First-principles data

r2SCAN+rVV10 run on monoclinic Hf2B3Sb (space group No. 12), spin-restricted finished: atomic volume = 14 A^3/atom
DD-RSH-CAM with spin-orbit coupling run on trigonal Sr5Ta4O15 (space group No. 164) finished: calculated bandgap = 5.5 eV [observed: band gap 4.75 eV (hexagonal, powder)]
G0W0 from r2SCAN run on trigonal LuAlS3 (space group No. 164) finished: calculated E_g^G₀W₀ = 2.88 eV
r2SCAN meta-GGA run on trigonal RbTl2I3 (space group No. 164) finished: density = 6.06 g/cm^3, decomposition energy (negative if stable) = 23 meV/atom, cohesion energy = 2.50 eV atom⁻¹
r2SCAN+rVV10 run on monoclinic In5Te4Se4 (space group No. 10) finished: total magnetic moment per atom = 0.0 μB per atom
optB86b-vdW run on Sr3In8SiI32 (space group C2/m) finished: atomic volume = 44 A^3/atom
HSE06 hybrid DFT run on monoclinic Co7AuAs16O48 (space group No. 12) finished: formation enthalpy = -1.3 eV atom⁻¹
DFT (PBEsol) run on cubic KBa12Sr3Ir8Ta8O48 (space group No. 216) finished: incompressibility = 195 GPa
r2SCAN+rVV10 run on triclinic Na8Li2H(CH3)(CN2)4 (space group No. 2) finished: hole self-trapping energy = 1.92 eV, separation between the STH level and the top of the valence band = 3.39 eV
r2SCAN+rVV10 run on orthorhombic CdZn4Te4S (space group No. 44) finished: formation enthalpy = -0.6 eV atom⁻¹
r2SCAN meta-GGA run on cubic Fe3Pd (space group No. 225) finished: density = 8.83 g/cm^3, cohesion energy = 4.51 eV atom⁻¹, DOS(E_F) = 0.62 per eV per atom
HSE06 hybrid DFT run on tetragonal Na7EuBe8SiO4(AsO4)7 (space group No. 82) finished: calculated bandgap = 2.4 eV
r2SCAN meta-GGA run on Cu4Au2Te (space group P4/nmm) finished: formation enthalpy = 0.0 eV atom⁻¹
r2SCAN meta-GGA run on triclinic GdY17Ga6O36 (space group No. 1), (11-1)-oriented surface finished: surface formation energy = 1.1 J/m2
r2SCAN meta-GGA run on Mg5RhPd5Bi (space group Pmma) finished: total magnetic moment per atom = 0.0 μB per atom
r2SCAN+U run on tetragonal RhVO4 (space group No. 109), (100)-oriented surface finished: VBM depth below vacuum = 6.3 eV
r2SCAN meta-GGA run on cubic Ca6SnO8 (space group No. 225) finished: modulus of rigidity = 71 GPa, tensile modulus = 174 GPa
r2SCAN meta-GGA run on trigonal PdCu2Al3 (space group No. 164) finished: total magnetic moment per atom = 0.0 μB per atom
r2SCAN+rVV10 run on spinel MgIn2S4 finished: modulus of rigidity = 27 GPa, tensile modulus = 73 GPa
rev-vdW-DF2 run on tetragonal Ta4NbRe2Se2 (space group No. 139) finished: formation enthalpy = -0.4 eV atom⁻¹
r2SCAN+rVV10 run on orthorhombic BaAg2SiS4 (space group No. 23), (010)-oriented surface (remark: perhaps lowered by a distortion) finished: surface formation energy = 0.5 J/m2
r2SCAN+rVV10 run on rhombohedral BiTaMo2O11 (space group No. 146) finished: total magnetic moment per atom = 0.0 μB per atom
r2SCAN meta-GGA run on hexagonal Zr3SiC2N2 (space group No. 186) finished: formation enthalpy = -1.2 eV atom⁻¹
HSE06 with spin-orbit coupling where it matters, at 300 K run on orthorhombic AlSiCN (space group No. 29), carriers: holes finished: hole density-of-states effective mass (HSE06) = 1.85 m₀